ordered Mg0.75Zn0.25O (space group No. 65), -1% in-plane biaxial strain, (001)-oriented (pseudocubic {110}) by HSE06@PBE -> calculated widest band gap in the vicinity of the Fermi level 5.399 eV, calculated energy separation between the highest filled and lowest empty states 5.399 eV